Si substituting for P in MgCuP (P4/nmm) (12.5% Si) was studied in DFT-HSE06, where its theoretical HOMO-LUMO gap equals 0.000 eV. Within DFT-HSE06, Au substituting for Sn in chalcopyrite CdSnAs2 (I-42d) (1 in 8) is found to have a theoretical HOMO-LUMO gap of 0.000 eV. Bi substituting for Te in W3MoS7Te (P3m1) (1 in 4) was studied in r2SCAN+rVV10, where its theoretical HOMO-LUMO gap equals 0.000 eV. A neutral strontium monovacancy (V(Sr)) in tetragonal strontium silver sulfide SrAg2S2 (I41/amd) (simulation box of 30 atoms) was studied in DD-r2SCANH (remark: doubtful: the k-mesh, or the interpolation on it, may be too coarse), where its theoretical HOMO-LUMO gap equals 0.408 eV. Vanadium at the titanium position in tetragonal magnesium zirconium titanium oxide Mg2ZrTiO6 (P4mm) (substituted fraction x = 1/4) was studied in DFT-HSE06, where its theoretical HOMO-LUMO gap equals 3.686 eV, its total magnetic moment per cell equals 1 μ_B and its highest spin magnetic moment among all atomic sites equals 0.779 μ_B. Phosphorus at the oxygen position (P(O)) (next to 3 Sn) in monoclinic manganese tin oxide Mn2Sn3O8 (C2/m) (substituted fraction x = 1/16) was studied in DFT-HSE06, where its theoretical HOMO-LUMO gap equals 1.624 eV, its total magnetic moment per cell equals 19 μ_B and its highest spin magnetic moment among all atomic sites equals 4.349 μ_B. Within DFT-r2SCAN, triclinic Hg2B23P10As10Sb5 (P1) (mid pair) is found to have a theoretical HOMO-LUMO gap of 0.000 eV. N substituting for O (4-fold site) in Y6UO12 (R-3) (1 in 24) was studied in DFT-HSE06, where its theoretical HOMO-LUMO gap equals 2.563 eV, its total magnetic moment per cell equals 1 μ_B and its highest spin magnetic moment among all atomic sites equals 0.694 μ_B. Within DFT-HSE06, tin at the germanium position (Sn(Ge)) in tetragonal Zn2GeO4 (I41/amd) (substituted fraction x = 1/4) is found to have a theoretical HOMO-LUMO gap of 3.029 eV. Germanium at the niobium position (Ge(Nb)) in monoclinic TlNbOF4 (C2) (substituted fraction x = 1/4) was studied in DD-RSH-CAM, where its theoretical HOMO-LUMO gap equals 5.651 eV, its total magnetic moment per cell equals 1 μ_B and its highest spin magnetic moment among all atomic sites equals 0.881 μ_B. Within rev-vdW-DF2, a neutral sulfur-on-platinum antisite defect (S(Pt)) in trigonal hafnium platinum sulfide HfPtS4 (P-3m1) (simulation box of 24 atoms) is found to have a theoretical HOMO-LUMO gap of 0.000 eV. Within DFT-HSE06, a neutral tin monovacancy (V(Sn)) (site 2 of 2) in trigonal tin platinum selenide Sn4PtSe10 (P-3m1) (simulation box of 45 atoms) (remark: doubtful: the cell's symmetry or starting geometry may have kept it from a lower structure) is found to have a theoretical HOMO-LUMO gap of 0.031 eV. Within DFT-PBEsol, mercury at the cadmium position (Hg(Cd)) in monoclinic Ag2CdSiSe3Te (Cm) (substituted fraction x = 1/4) is found to have a theoretical HOMO-LUMO gap of 0.149 eV. Within DFT (LDA), Ga4Al4N7P (Cm) is found to have a theoretical HOMO-LUMO gap of 0.000 eV. Within DFT-HSE06, O substituting for F in LaSF (P-6m2) (1 in 18) (remark: doubtful: the run may have ended in a false, metastable or unconverged electronic or spin state) is found to have a theoretical HOMO-LUMO gap of 0.000 eV. A neutral molybdenum-on-selenium antisite defect (Mo(Se)) (site 3 of 5) in trigonal Mo4S2Se5Te (P3m1) (simulation box of 36 atoms) was studied in r2SCAN+rVV10 (remark: doubtful: the moment doesn't fit the electron count, so bands are partly filled on this k-mesh), where its theoretical HOMO-LUMO gap equals 0.000 eV. Within DFT-PBEsol, a neutral selenium monovacancy (V(Se)) in hexagonal Tl3SeI (P63/mmc) (simulation box of 30 atoms) (remark: doubtful) is found to have a theoretical HOMO-LUMO gap of 0.342 eV. A neutral sulfur monovacancy (V(S)) (site 2 of 3) in trigonal CdHgSTe (P3m1) (simulation box of 36 atoms) was studied in HSE03, where its theoretical HOMO-LUMO gap equals 0.000 eV. Within DFT (LDA), a neutral As interstitial in Al8P7As (Amm2) (32-atom cell) is found to have a theoretical HOMO-LUMO gap of 0.000 eV. Molybdenum at the zirconium position (Mo(Zr)) in orthorhombic SrZrO3 (Pnma) (x_Mo = 12.5%) was studied in DD-RSH-CAM, where its theoretical HOMO-LUMO gap equals 3.332 eV and its total magnetic moment per cell equals 2 μ_B. Sb substituting for Te (next to 4 Zn) in HgZn2S2Te (P3m1) (1 in 8) was studied in mBEEF, where its theoretical HOMO-LUMO gap equals 0.000 eV. Within GAM, iodine at the selenium position (I(Se)) in stannite Cu2HgSnSe4 (I-42m) (substituted fraction x = 1/16) is found to have a theoretical HOMO-LUMO gap of 0.000 eV. Within Hartree-Fock, a neutral Al vacancy (site 3 of 3) in Sc3InAl3N7 (Cm) (42-atom cell) is found to have a theoretical HOMO-LUMO gap of 7.508 eV. A neutral rubidium monovacancy (V(Rb)) (12-fold site) in cubic rubidium cobalt hydride Rb3CoH6 (Fm-3m) (simulation box of 40 atoms) was studied in DSH, where its theoretical HOMO-LUMO gap equals 4.285 eV, its total magnetic moment per cell equals 1 μ_B and its highest spin magnetic moment among all atomic sites equals 0.462 μ_B. Germanium at the phosphorus position (Ge(P)) (site 1 of 2) in orthorhombic Ga4P2AsSb (P2221) (substituted fraction x = 1/8) was studied in DFT-r2SCAN, where its theoretical HOMO-LUMO gap equals 0.000 eV. Within TM, a neutral In vacancy in Sc2InAlN4 (P4/mmm) (32-atom cell) is found to have a theoretical HOMO-LUMO gap of 0.000 eV. S substituting for N in OsCd2C6N6 (P-31m) (1 in 18) was studied in DD-r2SCANH, where its theoretical HOMO-LUMO gap equals 2.646 eV, its total magnetic moment per cell equals 1 μ_B and its highest spin magnetic moment among all atomic sites equals 0.384 μ_B. Fe substituting for Ga in hexagonal YGaO3 (P63cm) (1 in 6) was studied in evGW0@r2SCAN, where its theoretical HOMO-LUMO gap equals 4.124 eV. Within DFT-PBEsol, cobalt at the copper position (Co(Cu)) in wurtzite-stannite Cu2ZnGeS4 (Pmn21) (x_Co = 12.5%) is found to have a theoretical HOMO-LUMO gap of 0.149 eV. Neutral helium at an interstitial site (He(i)) in rhombohedral scandium rhenium oxide Sc6ReO12 (R-3) (simulation box of 38 atoms) was studied in r2SCAN50, where its theoretical HOMO-LUMO gap equals 5.082 eV, its total magnetic moment per cell equals 2 μ_B and its highest spin magnetic moment among all atomic sites equals 0.584 μ_B. Within SCAN, rhombohedral barium lead fluoride BaPbF6 (R-3m) is found to have a theoretical HOMO-LUMO gap of 3.937 eV. Within DFT (LDA), phosphorus at the selenium position (P(Se)) (site 2 of 3) in monoclinic Na2GeSe3 (P21/c) (substituted fraction x = 1/12) is found to have a theoretical HOMO-LUMO gap of 0.138 eV.